DFT (r2SCAN) predicts that L12 Al3Ho (face: (0 0 1), rich: Al) has a minimum surface energy among (001) terminations at the Al-rich end of the chemical potential range of 1.26 J/m2 and a work function Φ of the lowest-energy (001) surface termination at the Al-rich limit of 3.30 eV.